{"formula": "gas-phase reaction SiMe(OMe)3 + NH3 → Si(NH2)(OMe)3 + CH4", "xc": "PBE0-D3(BJ)", "heat of reaction at 298 K (ΔH, negative if exothermic) [kJ mol⁻¹]": -61.2, "molar reaction entropy Δ_rS_m at 298 K and 1 bar [J/(mol K)]": -10}
{"formula": "the gas-phase ligand exchange AlF3 + Zn(C2H5)2 → Al(C2H5)F2 + Zn(C2H5)F", "xc": "CCSD(T)//ωB97X-D3(BJ)", "remark": "not checked against measurements", "heat of reaction ΔH at 298 K [kJ mol⁻¹]": 65.8}
{"formula": "the gas-phase protolysis ZrCl4 + HI → ZrCl3I + HCl", "xc": "PBE0-D3(BJ)//ωB97X-D3(BJ)", "remark": "the same calculation in ωB97M-V missed its lab check on transition metals' reaction enthalpies", "heat of reaction ΔH at 298 K [kJ mol⁻¹]": 10.7}
{"formula": "gas-phase reaction between NbCl5 and SiH3 yielding NbCl4 and SiH3Cl by abstraction", "xc": "r2SCAN-D4//ωB97X-D3(BJ)", "remark": "the same calculation in ωB97M-V missed its lab check on transition metals' reaction enthalpies", "heat of reaction ΔH at 298 K [kJ mol⁻¹]": -137.5}
{"formula": "gas-phase reaction Ta(NtBu)(NMe2)3 + NH3 → Ta(NtBu)(NH2)(NMe2)2 + HNMe2", "xc": "CCSD(T)//PBE0-D3(BJ)", "remark": "not checked against measurements", "heat of reaction at 298 K (ΔH, negative if exothermic) [kJ mol⁻¹]": 14.8}
{"formula": "the gas-phase reaction Si(CH3)3(NHSi(CH3)3) + SiF(OH)(OSiH3)2 → Si(CH3)3(OSiF(OSiH3)2) + Si(CH3)3(NH2)", "case": "second reactant: a molecular model of a silanol beside a fluoride; surface modeled: silica", "xc": "PBE0-D3(BJ)//ωB97X-D3(BJ)", "remark": "not checked against measurements", "heat of reaction ΔH at 298 K [kJ mol⁻¹]": -57.9}
{"formula": "oxygen-transfer redox reaction CuCl(g) + N2O(g) → CuOCl(g) + N2(g)", "xc": "CCSD(T)//ωB97X-D3(BJ)", "remark": "the same calculation in ωB97M-V missed its lab check on transition metals' reaction enthalpies; a large T1 diagnostic", "heat of reaction ΔH at 298 K [kJ mol⁻¹]": -45.3}
{"formula": "gas-phase reaction cyclo[CH2CH2CH2CHCH] → CpH + H2", "xc": "optB88-vdW//PBE0-D3(BJ)", "remark": "not checked against measurements", "ΔH_rxn at 298 K [kJ mol⁻¹]": 83.2}
{"formula": "gas-phase reaction H2O + cyclo[OSiH2OSiH2] → HOSiH2OSiH2OH", "case": "second reactant: a molecular model of a siloxane ring of two Si; surface modeled: silica", "xc": "r2SCAN-D4//ωB97X-D3(BJ)", "remark": "not checked against measurements", "heat of reaction ΔH at 298 K [kJ mol⁻¹]": -126.1}
{"formula": "gas-phase oxidative addition RhCp + H2O → RhHCp(OH)", "xc": "PBE0-D3(BJ)//ωB97X-D3(BJ)", "remark": "the same calculation in ωB97M-V missed its lab check on transition metals' reaction enthalpies", "heat of reaction ΔH at 298 K [kJ mol⁻¹]": -99.0}
{"formula": "gas-phase reaction Ir(acac)(CO)2 → Ir(CO)2 + acac", "case": "acac: acetylacetonate", "xc": "ωB97M-V//PBE0-D3(BJ)", "remark": "not checked against measurements; spin-orbit coupling is treated only roughly", "ΔH_rxn at 298 K [kJ mol⁻¹]": 417.6}
{"formula": "gas-phase reaction Ir(MeCp)(cod) + NH3 → Ir(NH2)(cod) + MeCpH", "case": "cod: 1,5-cyclooctadiene", "xc": "CCSD(T)//PBE0-D3(BJ)", "remark": "not checked against measurements; a species has a lower, rearranged form", "heat of reaction at 298 K (ΔH, negative if exothermic) [kJ mol⁻¹]": 229.8}
{"formula": "the gas-phase reaction MoO2Br → MoOBr + O", "xc": "RPBE//PBE0-D3(BJ)", "remark": "not checked against measurements", "ΔH_rxn at 298 K [kJ mol⁻¹]": 637.9}
{"formula": "gas-phase reaction Sc(Me-amd)3 → Sc(CH3NC(CH2)NCH3)(Me-amd) + HMe-amd", "case": "HMe-amd: N,N'-dimethylacetamidine, Me-amd: N,N'-dimethylacetamidinate", "xc": "ωB97M(2)//PBE0-D3(BJ)", "remark": "not checked against measurements", "ΔH_rxn at 298 K [kJ mol⁻¹]": 276.0}
{"formula": "gas-phase formation of NbHCl4 and SiH3SiH2Cl from NbCl5 and Si2H6 via ligand exchange", "xc": "ωB97M-V//ωB97X-D3(BJ)", "remark": "not checked against measurements", "heat of reaction ΔH at 298 K [kJ mol⁻¹]": 7.8, "reaction Gibbs energy Δ_rG at 100 °C and 1 bar [kJ mol⁻¹]": -3.3, "reaction Gibbs energy Δ_rG at 200 °C and 1 bar [kJ mol⁻¹]": -6.3, "reaction Gibbs energy Δ_rG at 300 °C and 1 bar [kJ mol⁻¹]": -9.2, "reaction Gibbs energy Δ_rG at 400 °C and 1 bar [kJ mol⁻¹]": -12.2}
{"formula": "gas-phase reaction Fe(hfac)2 + H2O → Fe(OH)(hfac) + Hhfac", "case": "hfac: hexafluoroacetylacetonato", "xc": "r2SCAN-D4//PBE0-D3(BJ)", "remark": "not checked against measurements", "heat of reaction at 298 K (ΔH, negative if exothermic) [kJ mol⁻¹]": 124.7}